Computed values

HSE06 hybrid DFT run on O vacancy with 2 N in place of 2 O beside it near the interface of amorphous HfO2 on amorphous InGa3Zn2O8, 0.7 Å from interface 1 on the amorphous InGa3Zn2O8 side (remark: one site in one model; one charge is only metastable; the glass itself may hold the carrier; involves a charge at which two N have bonded as N2 or its anion; the defect moves or rebonds away from this site; a nearby site is lower; a lower state of another sort isn't counted; includes a wider rearrangement of the stack; this method missed its lab check) finished: transition level above valence band of amorphous InGa3Zn2O8 (+6/+5) = 2.97 eV
HSE06 hybrid DFT run on near-interface N_O in an a-Al2O3/a-InGa3Zn2O8 stack, distance to interface 1 = 0.2 Å, in a-InGa3Zn2O8, nearest neighbors 1 × Al, 1 × Ga, 1 × Zn (remark: one site in one model; the glass itself may hold the carrier; includes a wider rearrangement of the stack; not converged with the cell's size; this method missed its lab check) finished: transition level above valence band of amorphous InGa3Zn2O8 (+2/0) = 2.30 eV, transition level below conduction band of amorphous InGa3Zn2O8 (+2/0) = 0.56 eV, transition level above valence band of amorphous Al2O3 (+2/0) = 2.04 eV, transition level below conduction band of amorphous Al2O3 (+2/0) = 3.40 eV